Calculated properties

DFT-PBE gives hcp Ru (space group P63/mmc) a N(E) within ~0.2 eV of E_F of 0.810 states/eV per atom and a Fermi velocity averaged over the Fermi surface of 6.708 10⁵ m/s.
DFT-r2SCAN predicts that a (11-20)-oriented trigonal disilver fluoride surface (space group P-3m1, #164) (slab thickness = 7.2 Å) has a N(E) within ~0.2 eV of E_F of 0.130 states/eV per atom.
DFT (LDA) gives the (010) surface of PdNiGaAs (space group Pmn21) (11.3 Å film) a N(E) within ~0.2 eV of E_F of 0.486 states/eV per atom.
DFT-PBE gives a (0001)-oriented hexagonal Pd3 Zn1 surface (space group P63/mmc, #194) (slab thickness = 6.8 Å) a N(E) within ~0.2 eV of E_F of 1.124 states/eV per atom.